Compound  Space group  Case  Theory  Remark  Result
YTaN2  P3m1  P3m1 order with 25% unlike pairs  PBEsol  -  volume 12.0 Å³/atom
WMo<sub>3</sub>Se<sub>3</sub>Te<sub>5</sub>  P3m1  (0001) in-plane biaxial strain of +1.5%  LDA  doubtful: the gap is so narrow that the bands may be crossed or inverted  calculated smallest direct gap 0.714 eV
hafnium(IV) selenide  Pnma  -  MS2  doubtful: it includes the strain energy of another functional's geometry  formation energy -1.17 eV/atom
Cd<sub>3</sub>Mg<sub>2</sub>S<sub>4</sub>Se  Imm2  -  HSE06  -  calculated band gap 1.36 eV
Hf2CrMoN2  Amm2  -  r²SCAN  doubtful: differences from other cells or methods may come from unequal k-meshes, smearings or other settings  largest spin moment on one atom 2.287 μB
beta-antimony sesquioxide  -  -1.5% [001] uniaxial strain  PBEsol  -  longest distance from Sb to its first shell of neighbours 2.068 Å; mean transverse strain 0.287 %
WMoTe4  Amm2  -  PBEsol+DMFT  -  largest lasting moment of a d shell in the paramagnet 0.000 μB; largest instantaneous moment of a d shell 1.782 μB
GaAlNi6Si4  P6/mmm  -  PBEsol  -  formation energy -0.55 eV/atom
W<sub>2</sub>S<sub>3</sub>  P2<sub>1</sub>/m  -  rSCAN  -  calculated band gap 0.00 eV
SbS2  C2/m  -3% biaxial strain in the (001) plane  rev-vdW-DF2  -  volume 23.0 Å³/atom
Zn<sub>3</sub>Ga<sub>2</sub>Se<sub>6</sub>  R3  (10-10) in-plane biaxial strain of +1%  PET-MAD-S 1.6 (machine-learned potential)  -  energy relative to the unstrained cell 1.346 meV/atom; mean in-plane stress, positive in tension 0.909 GPa
Ba<sub>2</sub>AgPd<sub>3</sub>Zn<sub>4</sub>  C222  -  HSE12s  -  density of states within about 0.2 eV of the Fermi level 0.420 states/eV per atom
W<sub>3</sub>CrO<sub>12</sub>  I4mm  using the W<sub>3</sub>MoO<sub>12</sub> cell parameters  SCAN  -  reflectance at 589 nm 29.35 %; refractive index at 589 nm 2.700; refractive index at 193 nm 0.969; extinction coefficient at 193 nm 1.475
NaScS<sub>2</sub>  R-3m  -  optPBE-vdW  -  volume 20.4 Å³/atom
InSiO<sub>3</sub>  P-31m  -2% [1-100] uniaxial strain  PBEsol  -  hole mass (harmonic mean over directions) 0.960 m_e; energy relative to the unstrained cell 3.284 meV/atom; uniaxial stress, positive in tension -3.724 GPa
MgRuIn  Amm2  (001) in-plane biaxial strain of -1.2%  PET-MAD-S 1.6 (machine-learned potential)  -  volume 16.8 Å³/atom